[RPBE] Co diffusion within the Σ5 symmetric tilt grain boundary with (310) boundary plane and [001] tilt axis in fcc Ir (remark: the same calculation in r2SCAN missed its lab check): energy of the substitutional Co above the most stable state of Co there = 0.00 eV, energy of the Co interstitial or interstitialcy above the most stable state of Co there = 0.63 eV